Computed values

1. hexagonal Ti4SnC2Se in No. 187, (11-20) face, 4.8 Å thick: LDA N(E) within ~0.2 eV of EF 0.430 states/eV per atom